Simulation summary

GaGeH3CO3 (R-3) was studied in HSE06 hybrid DFT, where its computed least direct gap equals 5.58 eV.

LuAlF6 (R-3) was studied in HSE06 hybrid DFT, where its computed least direct gap equals 9.82 eV.